Simulation summary

r2SCAN gives Mg-site Au in MgCN2 (space group P6_3/mmc, No. 194) (substitution level 1/18) a substitution energy of 6.38 eV.
r2SCAN gives the (100) surface of CdSn2Te3 (space group I4/mmm) (4.4 Å film) an electron affinity of 4.02 eV.
rMS-RPBEl gives the (110) Ti2NbRh3 surface (space group P4/mmm, No. 123) (6.2 Å thick) a work function of 4.09 eV.
r2SCAN predicts that the (110) AlN surface (space group P4_2/mnm, No. 136) (9.4 Å thick) has an electron affinity of 3.11 eV. In the lab, AlN (wurtzite, P63mc) shows an electron affinity of 1.9 eV (298 K).
r2SCAN+D3(BJ) gives a neutral Te-on-Se antisite (next to 2 Hf and 1 Ta) in HfTaSe2Te2 (space group P-1) (24-atom cell) a mean outward shift of the defect site's first shell of neighbours of 0.064 Å and a largest shift of a host atom of 0.084 Å.
r2SCAN gives a neutral C interstitial in CrRh6Sn (space group P4/mmm) (32-atom cell, from the pure elements) a formation energy of 0.14 eV.
r2SCAN+D4 predicts that Bi substituting for Zn in KZnB3O6 (space group P-1) (1 in 4) (remark: doubtful: differences from other cells or methods may come from unequal k-meshes, smearings or other settings) has a largest spin moment on one atom of 0.179 μB.
r2SCAN predicts that Ti5In2 (space group C2/m) has a lattice constant a of 9.828 Å, a lattice constant b of 3.901 Å and a lattice constant c of 6.675 Å.
HSE06 gives Au substituting for Pt in Zr2Pt2AlBi (space group Fdd2) (1 in 8) (remark: doubtful: it includes the strain energy of another functional's geometry) a substitution energy of 2.50 eV.
PBEsol gives a (100)-cut slab of FePt2Ni (ca. 9 Å thick) a magnetic moment of 1.12 μB per atom.
HSE06 predicts that BiInO3 (space group R3c, No. 161) has a formation energy of -1.33 eV per atom.
HSE06 gives the (100) SrCu2SiS4 surface (space group I-42m, No. 121) (9.2 Å thick) an electron affinity of 3.19 eV.
r2SCAN predicts that Ca2Cu4AlGe3 (space group P-4m2) has a lattice constant a of 4.037 Å and a lattice constant c of 10.48 Å.
PET-OMat-S (machine-learned potential) predicts that the (010) AgCdInS3 surface (space group Cm, No. 8) (6.1 Å thick) has a surface energy of 0.36 J/m².
PET-OMat-S (machine-learned potential) gives a neutral Si antisite on the Ni site in SrNi2Si (space group Pmmn, No. 59) (32-atom supercell, referenced to the pure elements) a formation energy of 0.00 eV.
MACE-MPA-0 (machine-learned potential) gives V3Mo2Cr4 (space group P-3m1, No. 164) an elastic constant C44 of 106.7 GPa, a Poisson's ratio (Hill average) of 0.374, a longitudinal speed of sound in a polycrystal of 6.837 km/s, a transverse speed of sound in a polycrystal of 3.067 km/s and an elastic Debye temperature of 436.4 K.
r2SCAN+D3(BJ) gives BiSeCl (space group Pnma) a density of 6.405 g/cm³, a mean distance to the nearest neighbour of 2.817 Å, a lattice constant a of 7.141 Å, a lattice constant b of 4.020 Å, a lattice constant c of 11.68 Å and a mean distance from Se to its 3 nearest neighbours of 2.802 Å.
HSE06 predicts that a neutral Mg antisite on the Ag site (next to 6 Ag and 6 Ga) in MgAg5Ga6 (space group C2/m, No. 12) (cell size N_atoms = 36) has a density of states within about 0.4 eV of the Fermi level of 0.292 states/eV per atom.
r2SCAN gives Al-site Ir in chalcopyrite AgAlS2 (substitution level 1/8) a lattice constant a of 5.690 Å, a lattice constant c of 10.50 Å, a mean distance from the doped site to its 4 nearest neighbours of 2.300 Å and a change in volume per atom of 0.084 %.
mBEEF gives Se-site As in LiCu2TaSe4 (space group P-42m, No. 111) (substitution level 1/16) (remark: doubtful: it includes the strain energy of another functional's geometry) a substitution energy of 1.95 eV.
r2SCAN+rVV10 predicts that the (11-20) Ti3Pt2NiSi3 surface (space group P3m1, No. 156) (6.1 Å thick) has a surface energy of 2.55 J/m².
HSE12 predicts that CaZnPH (space group R-3m, No. 166) has a calculated band gap of 1.78 eV.
PBEsol predicts that the (10-10) RhAl2 surface (space group P-62m, No. 189) (6.1 Å thick) has a surface energy of 1.86 J/m².
HISS gives the (110) MnIr4 surface (space group I4/m, No. 87) (8.5 Å thick) (remark: not the ground state) a magnetic moment of 0.98 μB per atom.
r2SCAN+rVV10 predicts that the (010) HfPtSi2 surface (space group Pmn2_1, No. 31) (11.4 Å thick) (remark: doubtful) has a density of states within about 0.2 eV of the Fermi level of 0.295 states/eV per atom.
optB86b-vdW predicts that Cd-site Sr in chalcopyrite CdGeAs2 (substitution level 1/8) (remark: doubtful: it includes the strain energy of another functional's geometry) has a substitution energy of -0.66 eV.
r2SCAN gives YNiAlGa (space group Cmc2_1, No. 36) a formation energy of -0.70 eV per atom.
PBEsol predicts that LiHTe (space group Pmc21) has a calculated band gap of 1.86 eV.
PBEsol predicts that the (100) CdHg2SeTe2 surface (space group Imm2, No. 44) (9.0 Å thick) has an electron affinity of 4.44 eV.
PET-MAD-S 1.6 (machine-learned potential) gives a neutral vacant Al site (next to 9 Al and 3 Cu) in MoCuAl10 (space group P-1, No. 2) (36-atom supercell, referenced to the pure elements) a formation energy of 0.46 eV.
r2SCAN gives the (010) Ag2PdO2 surface (space group Immm, No. 71) (6.7 Å thick) a mean distance to the nearest neighbour of 2.135 Å, a distance between the film's outermost nuclei of 4.620 Å and a shortest distance between two atoms of 2.033 Å.
r2SCAN predicts that Nb-site Ta in LiNbCoAl (space group F-43m, No. 216) (substitution level 1/16) has a calculated widest gap near the Fermi level of 0.686 eV and a calculated gap between filled and empty levels of 0.686 eV.